Calculated properties

| Crystal | Symmetry | Method | Theoretical electronic band gap [eV] |
|---|---|---|---|
| BaCdSi4S10 | I-4 | DFT-HSE06 | 4.08 |